Calculated properties

[r2SCAN meta-GGA] nickel zinc arsenide (Ni15Zn4As) (space group P4/mmm): cell volume per atom = 11 A^3/atom
[r2SCAN meta-GGA] tetragonal yttrium oxide fluoride: shear modulus = 57 GPa, elastic modulus = 149 GPa